Simulation summary

crystal	case	theory	result
first transition state in the aqueous cleavage of the Ti-N bond of Ti(OH)3-NHTi(OH)3 (a cluster model of the oxidised surface of a nitride of Ti) by oxalic acid	3 further explicit waters, etchant at 1 mol/L, a path on which the metal first binds the new group; at this point: Ti-O forms and H transfer	ωB97M-V/SMD//B3LYP-D4	Wiberg index of the scissile Ti–N bond to the leaving group 0.58; IAO net charge q(Ti) of the central atom 1.52 e; leaving-nitrogen IAO charge -0.94 e; Wiberg bond index (WBI) for the incipient Ti–O bond 0.04
first transition state in the aqueous cleavage of the Ti-N bond of Ti(OH)3-NHTi(OH)3 (a cluster model of the oxidised surface of a nitride of Ti) by HF	3 further explicit waters, etchant at 1 mol/L, a path on which the metal first binds the new group; at this point: Ti-F forms	ωB97M-V/SMD//B3LYP-D4	Wiberg index of the scissile Ti–N bond to the leaving group 0.42; IAO net charge q(Ti) of the central atom 1.38 e; leaving-nitrogen IAO charge -0.93 e; Wiberg bond index (WBI) for the incipient Ti–F bond 0.15
second intermediate in the aqueous cleavage of the Ti-N bond of Ti(OH)3-NHTi(OH)3 (a cluster model of the oxidised surface of a nitride of Ti) by H2O2 (keeping its O-O bond)	3 further explicit waters, etchant at 1 mol/L, a path on which the metal first binds the new group; at this point: with the bond whole and a new group other than water on the metal	ωB97M-V/SMD//B3LYP-D4	Wiberg index of the scissile Ti–N bond to the leaving group 0.54; IAO net charge q(Ti) of the central atom 1.50 e; leaving-nitrogen IAO charge -0.94 e
the second transition state in the aqueous cleavage of the Ti-N bond of Ti(OH)3-NHTi(OH)3 (a cluster model of the oxidised surface of a nitride of Ti) by Cl⁻	3 further explicit waters, etchant at 1 mol/L, a path on which the metal first binds the new group; at this point: 2 H transfers	ωB97M-V/SMD//B3LYP-D4	Wiberg index of the scissile Ti–N bond to the leaving group 0.43; IAO net charge q(Ti) of the central atom 1.41 e; leaving-nitrogen IAO charge -0.99 e
intermediate in the aqueous cleavage of the Ti-N bond of Ti(OH)3-NH2 (a cluster model of the oxidised surface of a nitride of Ti) by HF	3 further explicit waters, etchant at 1 mol/L, a path on which the metal first binds the new group; at this point: with the bond whole and a new group other than water on the metal	ωB97M-V/SMD//B3LYP-D4	Wiberg index of the scissile Ti–N bond to the leaving group 0.39; IAO net charge q(Ti) of the central atom 1.46 e; leaving-nitrogen IAO charge -0.78 e; WBI of the newly formed Ti–F bond 0.63